Computed values

BiRhO₃ (space group Cmcm, orthorhombic) / r2SCAN meta-GGA / shear modulus μ 65 GPa / Young's modulus of elasticity 171 GPa
HgMnTe₂ (space group P4̄m2, tetragonal) / r2SCAN+rVV10 / shear modulus μ 12 GPa / Young's modulus of elasticity 34 GPa
Ta₄₈CrSi₁₅ (space group P1, triclinic) / r2SCAN meta-GGA / shear modulus μ 92 GPa / Young's modulus of elasticity 242 GPa
Zr₂TiGe₂C₂ (space group P3̄m1, trigonal) / DFT (PBEsol) / shear modulus μ 97 GPa / Young's modulus of elasticity 241 GPa
orthorhombic niobium oxyphosphate (space group Pnma, orthorhombic) / r2SCAN meta-GGA / shear modulus μ 48 GPa / Young's modulus of elasticity 114 GPa
Li₁₁(PO₄)₄ (space group P2₁/m, monoclinic) / r2SCAN meta-GGA / shear modulus μ 37 GPa / Young's modulus of elasticity 94 GPa
SrHf₂N₃ (space group P3̄m1, trigonal) / r2SCAN meta-GGA / shear modulus μ 142 GPa / Young's modulus of elasticity 343 GPa
BiRhTeO6 (space group P-31c) / r2SCAN meta-GGA / shear modulus μ 66 GPa / Young's modulus of elasticity 174 GPa